Computed values

crystal, space group, system, method, result
monoclinic Fe₃Co₂Pt₃Ni₄, No. 6, "substitutional Cu on the Ni site (CuNi) (next to 4 Fe, 5 Ni and 3 Pt), 1 in 8", r²SCAN, DOS within ~0.4 eV of E_F 0.554 states/eV per atom; spin polarisation near the Fermi level -45.80 %; total spin magnetic moment of the cell 33.92 μB; maximum spin magnetic moment on a single atom 3.298 μB
tetragonal Au₃Ag₁₂Cu, No. 123, "substitutional Ni on the Au site (NiAu) (site 1 of 2), 1 in 6", r²SCAN, DOS within ~0.4 eV of E_F 0.322 states/eV per atom
tetragonal Hf₅Te₄, No. 87, -, M06-SX, DOS within ~0.4 eV of E_F 0.394 states/eV per atom
monoclinic Ta₄Nb₂C₅, No. 12, -, HSE06, DOS within ~0.4 eV of E_F 0.283 states/eV per atom
Nb2W3MoC6, Pmm2, -, N12, DOS within ~0.4 eV of E_F 0.472 states/eV per atom
orthorhombic MgZr₃N, No. 47, "neutral Mg-on-Zr antisite defect (MgZr) (site 2 of 2), 30-atom cell", r2SCAN+D3(BJ)-ATM, DOS within ~0.4 eV of E_F 0.585 states/eV per atom
cubic KLaTa₂O₆, No. 225, -, LDA, DOS within ~0.4 eV of E_F 0.276 states/eV per atom
Pt2Si3, P63/mmc, "Pb substituting for Pt, 1 in 12", rev-vdW-DF2, DOS within ~0.4 eV of E_F 0.299 states/eV per atom
monoclinic Ta₂Nb₄C₃, No. 8, "substitutional W on the Nb site (WNb) (site 4 of 4), 1 in 12", HSE06, DOS within ~0.4 eV of E_F 0.248 states/eV per atom
tetragonal diiron boride, No. 140, "substitutional Ni on the Fe site (NiFe), 1 in 16", HSE06, DOS within ~0.4 eV of E_F 0.296 states/eV per atom; spin polarisation near the Fermi level -19.58 %; total spin magnetic moment of the cell 38.5 μB; maximum spin magnetic moment on a single atom 2.956 μB
Hf6InSb, Pm-3, "Pb substituting for Sb, 1 in 4", PBEsol, DOS within ~0.4 eV of E_F 1.055 states/eV per atom
orthorhombic LaScC, No. 59, -, HSEsol, DOS within ~0.4 eV of E_F 0.622 states/eV per atom